DFT results

We ran r2SCAN+rVV10 on the reaction Ta-O + H2S → Ta-SH + H-O of one molecule with one Ta-O bond in a-Ta₂O₅ (at one 1.94 Å bond picked for a low product, with the attacked Ta bonded to 6 O, and the leaving O to 2 Ta at an angle of 133° to the bond) (remark: barely checked against measurements; a learned potential made the glass; other bonds change too; probably about 0.2 eV too low, to judge by coupled cluster on molecules; the search is unsure in glasses with a metal; the attacked bond doesn't fully break; a higher saddle may lie on the way) and found that its transition-state energy relative to the gas-phase molecule and pristine glass is 3.69 eV.
We ran r2SCAN with half a core hole on an O atom (neighbours Zn at 2.19 Å (which has 6 O), In at 2.19 Å (6 O), In at 2.22 Å (6 O), In at 2.27 Å (6 O)) in a-In–Ga–Zn–O with cation ratio In:Ga:Zn = 5:1:6 (defect-free, quenched sample 7, 1 eV broadening, energy scale calibrated to ZnO's measured peak) (remark: not checked against measurements; a learned potential made the glass) and found that its O K-edge σ_abs at peak 1 of 2 is 1.09 Mb and its σ_peak (O K-edge, 2nd of 2 peaks) is 1.09 Mb.
When a 3-atom niobium cluster on oxygen-covered Ru(0001) (1/4 monolayer, hcp hollows, 2×2) (lowest form found, including any reaction with the surface) is calculated with DFT (PBEsol) (remark: the same calculation in r2SCAN+rVV10 missed its lab check; it reacts with the surface, and a lower structure may well be missing; a larger cell may hold a lower, longer shape), the average adatom–adatom binding energy per atom of the cluster, isolated-adatom reference (positive = attractive) is 1.16 eV and the energy per atom relative to the bulk metal is -1.33 eV.
When one impact of a neutral 50 eV Ar atom on rearranged form of amorphous SiO2 with F (incident at 30° from the normal, on a line that passes 1.24 Å from O 2.6 Å below the top and 1.90 Å from Si 4.0 Å below the top, slab at 0 K, at the moment of the greatest force on the projectile) is calculated with r2SCAN meta-GGA (remark: not checked against measurements; one trajectory, not a mean; a learned potential made the glass), the system potential energy measured from that of the unperturbed target and the free projectile is 7.81 eV.
We ran HSE06 hybrid DFT on Cu substituting for Si (Cu_Si) in 3C-silicon carbide (space group F4̄3m) (3C polytype, charge +1, spin 1, about C3v symmetry, nucleus: C with 4 Si at 1.88 to 1.89 Å, 4.76 Å from the atom with the most spin, mean of 6 alike) and found that its isotropic ¹³C hyperfine coupling constant is 5.57 MHz, its ¹³C anisotropic hyperfine parameter b (A∥ = a + 2b) is 2.19 MHz, its spin density integrated over the atom's Voronoi cell is 0.038 electrons, its s contribution to the site's PAW-sphere spin magnetisation is 0.002 electrons and its Np↑ − Np↓ in the atom's PAW sphere is 0.022 electrons.
When rhodium interstitial in amorphous ZrO₂ (charge 0, mean over cells' lowest sites) is calculated with HSE06 on r2SCAN geometries (remark: not checked against measurements; a learned potential made the glass), the solution energy relative to a free Rh atom is -2.37 eV.
When the gas-phase silylation Co(tmeda)Cl2 + SiH2Cl2 → Co(SiHCl2)(tmeda)Cl + HCl (tmeda: tetramethylethylenediamine) is calculated with PBE0-D3(BJ)//ωB97X-D3(BJ) (remark: not checked against measurements), the activation enthalpy ΔH‡ at 298 K (quartet pathway, relative to isolated reactants) is 120.2 kJ/mol.
When the etch step COF2(g) → COF (on 1 O and 1 Ti) + F (on 1 Ti) (COF2 breaking its C-F bond) on bare anatase TiO2(001) (1.28 nm² cell) is calculated with rev-vdW-DF2//r2SCAN+rVV10 (remark: not checked against measurements; the adsorbed state is a chemically bound adduct; the path starts from an adduct; the surface is metastable, as it has a lower form), the adsorption energy before reaction (negative if bound) is -2.17 eV.